First-principles data

Compound	System	Theory	Remark	Adiabatic IP [eV]
gaseous Zr(OMe)3(NCMe)	name: (acetonitrile)trimethoxozirconium	ωB97M-V//ωB97X-D3(BJ)	not checked against measurements	4.58
gaseous V(NtBu)Br3	name: tribromo(tert-butylimido)vanadium	r2SCAN-D4//ωB97X-D3(BJ)	not checked against measurements	8.91
gaseous Pt(CO)(py)	name: carbonyl(pyridine)platinum	ωB97M-V//ωB97X-D3(BJ)	not checked against measurements	7.23
gaseous Pt(CO)(NMe3)	name: carbonyl(trimethylamine)platinum	ωB97M-V//ωB97X-D3(BJ)	not checked against measurements	7.34
gaseous NbO(OH)(OiPr)	name: hydroxo(isopropoxo)oxoniobium	ωB97M-V//ωB97X-D3(BJ)	not checked against measurements	7.25
gaseous V(NtBu)I3	name: (tert-butylimido)triiodovanadium	r2SCAN-D4//ωB97X-D3(BJ)	not checked against measurements; this method's vertical and adiabatic electronic energies are in an impossible order, so at least one is poor	8.70
gaseous TeCl(NHtBu)	name: (tert-butylamido)chlorotellurium	B2GP-PLYP-D3(BJ)//ωB97X-D3(BJ)	not checked against measurements; the ion is at best metastable	7.75
gaseous MoCl4(NMe2)	name: tetrachloro(dimethylamido)molybdenum	r2SCAN-D4//ωB97X-D3(BJ)	not checked against measurements; the ion is at best metastable	8.03